DFT results

Calculations on a film, in (100) orientation, of Sc<sub>2</sub>AlN<sub>3</sub> (about 11 Å thick ({211} on the underlying cubic axes), with In for the outermost Sc) with EV93 yield an electron work function of 4.46 eV.
With GGA-PBEsol, we obtain for tetragonal TiAg<sub>5</sub> [P4/mmm] a volume per atom of 16.5 A^3/atom.
Calculations on the monoclinic Cu<sub>2</sub>HfSe<sub>2</sub>Te (110) surface [C2/m] (7.7 Å film) with r²SCAN yield a surface formation energy of 0.52 J/m2.
Calculations on the rhombohedral W<sub>4</sub>Ni<sub>9</sub> (10-11) surface [R-3m] (7.9 Å film) with r2SCAN+rVV10 yield an electron work function of 4.83 eV.
Calculations on a Ca atom occupying a Sr lattice site in rhombohedral Sr<sub>2</sub>FeAuO<sub>6</sub> [R-3] (1 in 6) with optPBE-vdW (remark: not the ground state; doubtful: the moment doesn't fit the electron count, so bands are partly filled on this k-mesh) yield a net magnetic moment of the simulation cell (spin only) of 13.16 Bohr magnetons and a maximum local spin moment of 3.316 Bohr magnetons.
With WC, we obtain for the orthorhombic Ca<sub>2</sub>GeP<sub>2</sub> (100) surface [Cmc2<sub>1</sub>] (7.6 Å film) (remark: doubtful: it includes the strain energy of another functional's geometry) a surface formation energy of 0.84 J/m2.
With PET-OMAD-S (machine-learned potential), we obtain for Pt substituting for Ga in Sc2AgGa [Fm-3m] (1 in 8) a ΔE<sub>sub</sub> of -1.40 eV.
With GGA-PBEsol, we obtain for a Pt atom occupying a Zn lattice site in tetragonal Cu<sub>2</sub>ZnSnS<sub>4</sub> [I-42m] (1 in 4) a ΔE<sub>sub</sub> of 2.02 eV.
Calculations on Ag2In [Pnma] with r2SCAN+D4 yield a volume per atom of 18.6 A^3/atom.
Calculations on RhPd4Pt4 [Cm] with v2-sregTM yield a calculated band gap E<sub>g</sub> of 0.00 eV.
With PBE0, we obtain for orthorhombic MgInBr<sub>3</sub> [Pnma] a calculated maximum gap around the Fermi energy of 3.419 eV and a calculated HOMO-LUMO gap of 3.419 eV.
Calculations on the rhombohedral Ta<sub>2</sub>Nb<sub>5</sub> (0001) surface [R-3m] (19.9 Å film) with HSE yield a DOS within ~0.2 eV of E<sub>F</sub> of 1.009 states/eV per atom.